Crystal & Space group & Theory & Calculated bandgap [eV] \\
\hline
LaYS2 & R-3m & DFT-HSE06 & 0.00 \\